DFT results

compound & theory & remark & result \\
\hline
4H-SiC channel with an amorphous PO$_{2.14}$N$_{0.24}$ dielectric & r²SCAN with hybrid band edges & a learned potential made the glass; this method failed a lab check: barrier for electrons & conduction-band edge of PO2.14N0.24 above that of 4H-SiC 4.286 eV \\
interface between VNi$_3$ and O-terminated diamond (110) & r²SCAN with HSE06 band edges & this method failed its lab check & E$_c$ − E$_F$ at the interface 3.43 eV; E$_F$ − E$_v$ at the interface 1.87 eV \\
I-42d ZnGeP2(110) on P-4m2 Ga2AsP(100) [zincblende (110)] & r²SCAN+rVV10 & not checked against measurements & valence-band edge of ZnGeP$_2$ above that of Ga$_2$AsP -0.13 eV; conduction-band edge of ZnGeP$_2$ above that of Ga$_2$AsP -0.12 eV \\
Ba$_2$PdF$_6$ (100)/HfPdSn (100) & r²SCAN+rVV10 with HSE06 band edges & - & valence-band edge of Ba$_2$PdF$_6$ above that of HfPdSn -2.69 eV; conduction-band edge of Ba$_2$PdF$_6$ above that of HfPdSn 0.76 eV \\
TaN on O-terminated diamond(001) & r²SCAN with HSE06 band edges & this method failed its lab check & E$_c$ − E$_F$ at the interface 3.10 eV; E$_F$ − E$_v$ at the interface 2.20 eV \\
Co (0001)/ζ-Fe2N-structured Mo$_2$C (101) interface & r²SCAN+rVV10 & - & interfacial spacing d 1.69 Å \\
Cd3Nb on amorphous Al2O3 & r2SCAN meta-GGA & a learned potential made the glass; this method failed a lab check: effective work function on HfO₂ & effective metal work function 3.901 eV \\
GaN channel with an amorphous Mg$_x$Be$_{1-x}$O (x = 0.9) dielectric & dielectric-dependent PBE0 & a learned potential made the glass & calculated band-gap energy of the gate insulator 5.895 eV \\
PbCl$_2$ (001)/La$_2$SiO$_5$ (100) & r²SCAN+rVV10 with HSE06 band edges & - & valence-band edge of PbCl$_2$ above that of La$_2$SiO$_5$ 0.10 eV \\
4H-SiC channel with an amorphous P$_2$Zr$_2$O$_9$ dielectric & dielectric-dependent PBE0 & a learned potential made the glass & calculated band-gap energy of the gate insulator 7.613 eV \\
Pd$_2$Si (10-10) on top of GdTaO$_4$ (11-1) & r²SCAN+rVV10 & - & shortest interatomic distance across the interface 1.71 Å; interface dipole potential 0.74 eV \\
cubic GaN (110)/Mg$_3$Sb$_2$ (10-11) & r²SCAN+rVV10 with HSE06 band edges & - & valence-band edge of GaN above that of Mg$_3$Sb$_2$ -2.21 eV; conduction-band edge of GaN above that of Mg$_3$Sb$_2$ 0.28 eV \\
interface between PtSi and β-Ga$_2$O$_3$ (100) & r²SCAN with HSE06 band edges & this method failed its lab check & E$_c$ − E$_F$ at the interface 0.53 eV; E$_F$ − E$_v$ at the interface 3.65 eV \\
AgCu$_2$PS$_4$ (110)/BaZnO$_2$ (0001) & r²SCAN+rVV10 with HSE06 band edges & - & valence-band edge of AgCu$_2$PS$_4$ above that of BaZnO$_2$ 1.71 eV; conduction-band edge of AgCu$_2$PS$_4$ above that of BaZnO$_2$ 0.23 eV \\
orthorhombic perovskite BaTiO$_3$ (100)/AgScO$_2$ (01-12) & r²SCAN+rVV10 with HSE06 band edges & - & valence-band edge of BaTiO$_3$ above that of AgScO$_2$ -1.27 eV; conduction-band edge of BaTiO$_3$ above that of AgScO$_2$ -1.28 eV \\
1L-WTeSe/1L-MoSeS & r²SCAN+rVV10 with HSE06 band edges & this method failed a lab check: barrier for holes & valence-band edge of MoSeS above that of WTeSe -0.862 eV \\